When Ta2N2PBr (space group Pc) is calculated with PET-OMAD-S (machine-learned potential), the energy of formation is -0.72 eV per atom.

We ran DFT (LDA) on AlGa<sub>2</sub>P<sub>3</sub> (space group P3m1, no. 156) and found that its volume is 20.1 Å³ per atom.

When Zr<sub>2</sub>NbHfS<sub>8</sub> (space group C222, no. 21) is calculated with DFT-r2SCAN, the calculated band gap is 0.00 eV.

When CrTiCSi (space group R3m, no. 160) (pressure: 6 GPa) is calculated with DFT (LDA), the density of states within about 0.2 eV of the Fermi level is 0.931 states/eV per atom and the mean Fermi velocity is 2.338 10⁵ m/s.

We ran DFT-PBE on Cs2SnF6 (space group P-3m1) and found that its lattice constant a is 6.445 Å, its lattice constant c is 5.179 Å, its density is 4.444 g/cm³ and its mean distance to the nearest neighbour is 2.283 Å.

We ran DFT-r2SCAN on MnAgSi<sub>3</sub>O<sub>8</sub> (space group Pc, no. 7) and found that its calculated gap between filled and empty bands at the mesh's k-points, which can be wider than the band gap (0 if under 0.1 eV) is 0.74 eV.

We ran DFT-PBE on hexagonal CdTe and found that its density is 5.493 g/cm³, its mean distance to the nearest neighbour is 2.866 Å, its lattice constant a is 4.676 Å, its lattice constant c is 7.665 Å and its shortest distance from Cd to another atom is 2.866 Å. As measured, it has a density of 5.9 g/cm³ (wurtzite, 300 K) and a = 4.58, c = 7.5 Å (wurtzite).

When Si<sub>2</sub>CGe (space group Cm, no. 8) (+2% isotropic strain within the (010) plane) is calculated with DFT-PBEsol, the lattice constant a is 12.85 Å, the lattice constant b is 3.385 Å, the lattice constant c is 6.243 Å, the density is 3.805 g/cm³, the mean distance to the nearest neighbour is 2.054 Å and the shortest distance from Ge to its first shell of neighbours is 2.289 Å.

When ordered Ta<sub>0.2</sub>Nb<sub>0.8</sub>N (space group Cm, no. 8) ((001)-plane biaxial strain: +3%, cell clamped out of plane) is calculated with DFT-r2SCAN, the density of states within about 0.2 eV of the Fermi level is 0.056 states/eV per atom, the energy relative to the unstrained cell is 46.59 meV/atom and the mean in-plane stress, positive in tension is 21.61 GPa.

We ran DFT-PBEsol on Ta<sub>2</sub>YLaO<sub>8</sub> (space group C2, no. 5) ((100)-plane biaxial strain: -2.4%, cell clamped out of plane) and found that its mean distance to the nearest neighbour is 1.967 Å, its shortest distance from Ta to its first shell of neighbours is 1.861 Å and its longest distance from Ta to its first shell of neighbours is 1.948 Å.

We ran HSE06@PBE on γ-P<sub>3</sub>N<sub>5</sub> (space group Imm2, no. 44) (under uniaxial strain of -3.6% in the [001] direction, other dimensions fixed) and found that its calculated smallest direct gap is 4.711 eV.

When TaKO<sub>3</sub> (space group Pm-3m, no. 221) (uniaxial [111] strain of -3%) is calculated with DFT-r2SCAN, the lowest optical phonon at the zone centre (negative if imaginary) is 48.30 cm⁻¹, the mean electronic relative permittivity is 4.902, the long-wavelength refractive index (mean over directions) is 2.214 and the birefringence (extraordinary less ordinary index) is -0.032. In the lab, unstrained TaKO3 (Pm-3m) shows an electronic permittivity of 4.592. In the lab, unstrained TaKO3 (cubic, Pm-3m) shows a refractive index of 2.24 (single crystal, at 623 nm).